DFT results

[DD-PBE0 on HSE06 geometries] wurtzite AlN (space group P63mc), Be on Al's site next to Ge on Al's site, charge -1, spin 1/2, about Cs symmetry, nucleus: Al with 4 N at 1.89 to 1.91 Å, 2.94 Å from the atom with the most spin, mean of 2 alike, the lower in isotropic coupling's size of 2 such (remark: this charge is never the stable one; the isotropic part lacks core polarization): isotropic component of the aluminum-27 hyperfine interaction = -8.32 MHz, ²⁷Al anisotropic hyperfine constant b (A∥ = a + 2b) = 0.32 MHz
[DD-PBE0 on HSE06 geometries] alpha-aluminium oxide, F_O–Ca_Al pair, charge +1, spin 1/2, about C1 symmetry, nucleus: Al with 6 O at 1.80 to 2.03 Å, 2.0 Å from the atom with the most spin (remark: the isotropic part lacks core polarization): isotropic component of the aluminum-27 hyperfine interaction = -15.7 MHz, ²⁷Al anisotropic hyperfine constant b (A∥ = a + 2b) = -0.54 MHz